Simulation summary

formula  case  functional  remark  result
hydroxylated (101) surface of α-cristobalite SiO₂, 4.9 OH nm⁻², all single silanols  reaction O-SiMe3* + SiH2Cl2 → O-SiH2Cl* + SiMe3Cl (inhibitor's displacement; following O-H* + SiMe3(NMe2) → O-SiMe3* + HNMe2; the grafted Si is bonded to one O of the surface), A = 1.63 nm² per surface cell  transition-state theory on ωB97M-V//r²SCAN+rVV10  not checked against measurements  log10 k_ads→TS (k in s⁻¹) at 300 °C -9.2; log10 k_ads→TS (k in s⁻¹) at 400 °C -6.3
otherwise Cl-covered Si(001)-2×1  reaction Si(SiH3)4(g) → Si(SiH3)3* + SiH3* (dissociative adsorption) at the two atoms of one dimer (bare Si and bare Si), 2.36 nm² cell  transition-state theory on r²SCAN+rVV10  this method missed its lab check on barriers  log10 surface reaction rate constant (s⁻¹, from the adsorbed state, 400 °C) 4.9; log10 surface reaction rate constant (s⁻¹, from the adsorbed state, 600 °C) 6.9; log10 surface reaction rate constant (s⁻¹, from the adsorbed state, 800 °C) 8.1; log10 surface reaction rate constant (s⁻¹, from the adsorbed state, 1000 °C) 8.9
hydrogen-passivated silicon (001) 2×1 surface with one Ge neighbour in the top layer, at the nearest equivalent site not bonded to the reaction site  reaction H* + H* → H2(g) (recombinative desorption) at the two atoms of one dimer (Si-H and Si-H), A = 2.36 nm² per surface cell  transition-state theory on rev-vdW-DF2//r²SCAN+rVV10  r2SCAN+rVV10 missed its lab check on barriers  log10 of k in 1/s for the activated step at a temperature of 400 °C -4.9; log10 of k in 1/s for the activated step at a temperature of 600 °C -0.7; log10 of k in 1/s for the activated step at a temperature of 800 °C 1.9; log10 of k in 1/s for the activated step at a temperature of 1000 °C 3.8